Computed values

Formula  Symmetry  Case  Theory  Remark  Result
pyrite PdSe₂  -  copper replacing palladium (Cu_Pd), 25% Cu substitution  GGA-PBE  -  DOS within ~0.4 eV of EF 0.571 states/eV per atom
Fe3Al  Fm-3m  Sn substituting for Al, 25% Sn  LDA  -  DOS within ~0.4 eV of EF 1.051 states/eV per atom; spin polarisation in the vicinity of the Fermi level -14.16 %; net μ_spin per cell 21.86 μB; highest spin moment of any atom 2.406 μB
Si₇C  #215  neutral hydrogen in an interstitial position (Hᵢ), 32-atom simulation cell  SCAN  doubtful  DOS within ~0.4 eV of EF 0.138 states/eV per atom
Zr₄GeSb₇  #6  -  LDA  -  DOS within ~0.4 eV of EF 0.307 states/eV per atom
NbSiC₂  #186  -  r²SCAN  -  DOS within ~0.4 eV of EF 0.386 states/eV per atom
VMoN₂  #194  -  GGA-PBEsol  -  DOS within ~0.4 eV of EF 0.305 states/eV per atom
Sc2Pt3Si2  Pbam  neutral Si interstitial, 28-atom cell  WC  -  DOS within ~0.4 eV of EF 0.312 states/eV per atom
ScAuSi  P-6m2  -  GGA-PBEsol  -  DOS within ~0.4 eV of EF 0.370 states/eV per atom
Cu3Sn  P63/mmc  Bi substituting for Sn, 1 in 6  r²SCAN+SOC  -  DOS within ~0.4 eV of EF 0.255 states/eV per atom
rutile WO₂  -  nitrogen replacing oxygen (N_O), 6.25% N substitution  LAK  -  DOS within ~0.4 eV of EF 0.295 states/eV per atom
Mg₂SnCdSe₄  #123  chlorine replacing selenium (Cl_Se) (next to 4 Cd and 2 Mg), 25% Cl substitution  GGA-PBE  -  DOS within ~0.4 eV of EF 0.237 states/eV per atom
Ti₂C  #141  phosphorus replacing carbon (P_C), substituted fraction x = 1/8  GGA-PBEsol  -  DOS within ~0.4 eV of EF 0.594 states/eV per atom